Simulation summary

crystal  case  method  remark  result
Cd-doped monoclinic Hf$_{0.5}$Zr$_{0.5}$O$_2$ (P21/c) with Cd on 3.12% of cation sites and charge-compensating vacancies on 1.56% of O sites  σ = 0, single SQS configuration, Zr$_{16}$Hf$_{15}$CdO$_{63}$  HSE06 on r2SCAN+rVV10 geometries  not checked against measurements  calculated electronic band gap (counting any defect levels) 5.08 eV
polar orthorhombic (Pca21) ZrO$_2$ with Ga on 6.25% of the cation sites and compensating vacancies on 1.56% of the O sites  (111) film, -1% biaxial strain, one Zr$_{30}$Ga$_2$O$_{63}$ SQS  HSE06 on r2SCAN+rVV10 geometries  not checked against measurements; the polar phase is strongly distorted  calculated electronic band gap (counting any defect levels) 5.22 eV
TiO$_2$:Ge (rutile, 6 Ge_Ti in 8 f.u.)  one quasi-random cell, stress-free, space group Imm2  r2SCAN+rVV10  not checked against measurements  calculated electronic band gap 2.29 eV
anatase-type TiO$_2$ with Ti-site co-doping by 1 Sr and 2 Ta per 16 formula units  lowest-energy config. found, stress σ = 0, s.g. C2  HSE06 on r2SCAN+rVV10 geometries  not checked against measurements  calculated electronic band gap 3.36 eV
Sc-doped, O-deficient tetragonal HfO$_2$ (P42/nmc) with Sc on 6.25% of cation sites and compensating vacancies on 1.56% of O sites  epitaxial constraint: polar phase (111), biaxial strain +2%, orientation of lowest energy for this phase, 1 SQS, Hf$_{30}$Sc$_2$O$_{63}$  HSE06 on r2SCAN+rVV10 geometries  not checked against measurements; the tetragonal cell is distorted, and is tetragonal only on average  calculated electronic band gap (counting any defect levels) 5.67 eV
rutile TiO$_2$ with 2 Sc_Ti and 1 V_O per 8-f.u. cell  (101) epilayer commensurately strained on SnO$_2$, most stable atomic arrangement identified, sp. gr. P1  HSE06 on r2SCAN+rVV10 geometries  not checked against measurements  calculated electronic band gap 3.94 eV
antipolar orthorhombic (Pbca) ZrO$_2$ doped with 3.12 cat.% Ca, charge-compensated by oxygen vacancies on 1.56% of the O sites  epitaxial constraint: polar phase (001), biaxial strain -2%, orientation of lowest energy for this phase, 1 SQS, Zr$_{31}$CaO$_{63}$  GGA-PBEsol  not checked against measurements  calculated electronic band gap (counting any defect levels) 3.67 eV
WSSe/WSe$_2$ bilayer (AbA BaB stacking, top layer ordered Se-W-S from the interface outward)  anion positions in capital letters, lowest plane first, strained to remove the lattice mismatch  optB86b-vdW  not checked against measurements  calculated electronic band gap 1.31 eV
wurtzite Ga0.75Sc0.25N with compensating vacancies on 4.17% of the cation sites and compensating vacancies on 4.17% of the N sites  stress-free, one quasi-random Ga34Sc12N46 cell, lowest unconstrained path found for polarization reversal in 48 formula units  HSE06 on r2SCAN+rVV10 geometries  -  calculated electronic band gap (at the transition state) 2.41 eV
rutile-based superlattice of TiO$_2$ and GeO$_2$ layered parallel to the (100) plane  alternating 3 and 1 cation layers, stress-free, space group P2/m  r2SCAN+rVV10  not checked against measurements  calculated electronic band gap 2.01 eV
o-HfO$_2$:Si (Pca2₁, 6.25% of cations) with the dopants filling successive neighbouring cation planes stacked along [010]  polar–spacer layer exchange pathway, uniform ferroelectric switching in a Hf$_{30}$Si$_2$O$_{64}$ supercell at zero stress  HSE06 on r2SCAN+rVV10 geometries  -  calculated electronic band gap (at the transition state) 6.21 eV
rock salt GaN with Ca on 8.33% of the cation sites and Ta on 4.17% of the cation sites  stress-free, one quasi-random Ga42Ca4Ta2N48 cell  GGA-PBEsol  the same calculation in HSE06 missed its lab check  calculated electronic band gap (counting any defect levels) 1.04 eV